HSE predicts that orthorhombic Rb₂AgAuC₄ [Pmmm, #47] (periodic 1/1 multilayer) has an E_form of 0.26 eV/atom.